Formula	Space group	System	Method	Remark	Result
IrMn3Sc2	P63/mmc	-	r2SCAN	-	Weiss temperature -917 K
GdNb2O6	P-1	-	r2SCAN	-	E_form -3.12 eV per atom
AuCu2PS4	I-42m	-	r2SCAN	-	electric field gradient Vzz at Au 20.3 ×10²¹ V/m²; ηQ(Au) 0.00
a-Sb11Se82S7 (at.%)	-	-	r2SCAN+rVV10	-	mean number of nearest neighbours 2.120; formation energy 0.018 eV per atom
Ag9Au2Sn	P4/mmm	197Au nuclear gamma resonance (NGR) spectrum	r2SCAN	-	quadrupole splitting (QS) at the Au site 0.16 mm/s; electric field gradient Vzz at Au 1.54 ×10²¹ V/m²; ηQ(Au) 0.00
cubic Fe (110) on tetragonal NbAs (001)	-	-	r2SCAN+rVV10	the work of separation and contact potential missed their lab checks	work of separation per unit area 3.21 J m⁻²; junction contact potential 0.39 eV
AlO12Pu3Tl2	C2/m	-	r2SCAN	-	total magnetic moment per atom 0.00 μB per atom
CrIr5Ru2	Fmm2	-	r2SCAN with spin–orbit coupling	-	magnetic anisotropy energy density 1.26 MJ/m³; magnetocrystalline energy 0.87 meV per magnetic atom
CoYZn	C2/m	-	r2SCAN with spin–orbit coupling	-	magnetic anisotropy energy density 0.27 MJ/m³
BiLaPt	P63mc	-	r2SCAN+rVV10	-	electric field gradient Vzz at Pt 19.9 ×10²¹ V/m²; ηQ(Pt) 0.00
CrPZr	P4/nmm	-	r2SCAN with spin–orbit coupling	-	magnetic anisotropy energy density 0.31 MJ/m³; magnetocrystalline energy 0.091 meV per magnetic atom
CuGeIrS4	Imma	p-type transport	HSE06 with spin–orbit coupling	-	S at carrier concentration 1e+18 cm⁻³ and T = 300 K 571 μV K⁻¹; S at carrier concentration 1e+19 cm⁻³ and T = 300 K 375 μV K⁻¹; S at carrier concentration 1e+20 cm⁻³ and T = 300 K 192 μV K⁻¹; S at carrier concentration 1e+21 cm⁻³ and T = 300 K 67 μV K⁻¹